| formula | space group | case | functional | remark | work function [eV] |
|---|---|---|---|---|---|
| Pd$_{2}$In | Pnma, no. 62 | (010) face, 10.4 Å film | MS-B86bl | - | 4.4 |
| SrAu2ZnSn | I-4m2 | (100) surface, 11.0 Å film | HISS | - | 3.9 |
| AuCu$_{5}$ | P-62m, no. 189 | (10-10) face, 15.6 Å film | WC | - | 4.5 |
| VNbO$_{4}$ | P2/c, no. 13 | (001) face, 10.0 Å film | DFT (LDA) | - | 4.9 |
| Zr$_{2}$Te | C2/m, no. 12 | (100) face, 7.6 Å film | hybrid DFT (HSE06) | - | 4.0 |
| Pd$_{3}$PtGe$_{2}$ | C2/c, no. 15 | (001) face, 7.6 Å film | hybrid DFT (HSE06) | doubtful | 4.6 |
| CdI$_{2}$ | - | Ag$_\text{Cd}$ defect in a sheet, 1 in 12 | vdW-DF2 | - | 6.3 |
| EuFe$_{2}$P$_{2}$ | I4/mmm, no. 139 | (101) face, 3.5 Å film | HSEsol | doubtful | 4.6 |